Computed values

crystal & space group & functional & remark & net spin moment [μB per atom] \\
\hline
IrSbTe & P213 & r²SCAN+rVV10 & - & 0.0 \\
Na2PbTeO6 & R-3 & HSE06 & - & 0.0 \\
SbCl3 & Pnma & r²SCAN+D3 & - & 0.0 \\
Hg2GeSe & P-3m1 & r²SCAN+rVV10 & - & 0.0 \\
Ra2Au3Ge5 & Ibam & r2SCAN & - & 0.0 \\
Zn2H3(BF4) & C2 & HSE06+D3 & - & 0.0 \\
Na4Zn3Ni9O16 & P2/m & r2SCAN & the magnetic order is undecided & 0.2 \\
fluorite-type CoF2 & - & r²SCAN+U & - & 0.0 \\
LaAl & Cmcm & r2SCAN & - & 0.0 \\
ThRu & Pm-3m & r2SCAN & - & 0.0 \\
LaAgH3 & Pm-3m & r2SCAN & - & 0.1 \\
LiGe(CN2)N & P3m1 & r2SCAN & - & 0.0 \\